Simulation summary

Crystal & Space group & Functional & Result \\
\hline
Y3CuSiSe7 & P63 & hybrid DFT (HSE06) & net moment 0.00 μB/atom \\
MgAl6O10 & Cm & DFT (r2SCAN) & energy of formation -3.25 eV/atom \\